Calculated properties

Formula & Case & Method & Remark & Result \\
\hline
H-terminated Si0.5Ge0.5(100)-(2×1) with one H per dimer atom & etch step H2O2(g) → H2O (near the surface, with no covalent bond to it) + O (on a further Ge and its neighbour Ge), with the surface's Ge-Ge and Ge-Ge parted (the first reaction of H2O2 near the Ge-Ge back bond of (*Ge)(*Si)(*SiH)GeH), near the site: one Ge that starts bonded to Si at 2.38, Ge at 2.44, Ge at 2.44 and Ge at 2.46 Å, 1.22 nm² cell & r2SCAN+rVV10 & not checked against measurements; one random arrangement of the alloy & adsorption energy before reaction (negative if bound) -0.30 eV; reaction energy (from the separated reactants to the product) -1.50 eV \\
2H-AlN & substitutional nickel impurity at the aluminum site (Ni_Al), 1×10²⁰ defects per cm³ in the -2 charge state, 1 unpaired spin each, without phonon-carrier scattering, isotropic average & PBEsol (partly with r2SCAN force constants) + T-matrix and Boltzmann transport & the same calculation in r2SCAN missed its lab check on dopants that give free carriers; the defect's scattering is probably a little low; leaves out scattering by the defect's spin or reorientation; sensitive to a small gap between the defect's levels & reduction of the lattice thermal conductivity at 300 K 63 %; added thermal resistivity at 300 K 5.6 m K/kW \\
adsorbed MoOCl4 on Mo(110) with preadsorbed CO at 10.7 per nm² & lateral cell area: 1.12 nm² & RPBE//rev-vdW-DF2 & a rough estimate, and no saddle; the path's top lies elsewhere & energy to press the molecule through the layer, relative to the gas 2.53 eV \\
Ca at the Σ5 (310)[001] symmetric tilt grain boundary in fcc Cu & one solute atom per 0.81 nm² & RPBE & the same calculation in r2SCAN missed its lab check & segregation energy from a substitutional site in bulk Cu (negative if bound) (most stable site) -1.85 eV \\